Calculated properties

Formula & Case & Functional & Remark & Length of the shortest adsorbate-to-surface O-La bond [Å] & Length of the shortest adsorbate-to-surface C-O bond [Å] & Shortest H···acceptor distance in an O-H···O hydrogen bond from the adsorbate [Å] & Largest C-O bond length change upon adsorption [Å] & Largest O-H bond length change upon adsorption [Å] & Largest C-H bond length change upon adsorption [Å] \\
\hline
adsorbed HCOOH on hydroxylated hexagonal-phase La$_{2}$O$_{3}$(0001) with a hydroxyl density of 10.0 OH nm⁻² & coverage 0.83 per nm², intact & r²SCAN+rVV10 & one of several forms of this termination; the surface is metastable, as it has a lower form; at best metastable, as a reacted form is lower in r2SCAN+rVV10; a bond of the surface opens & 2.60 & 1.51 & 1.73 & 0.110 & 0.025 & 0.006 \\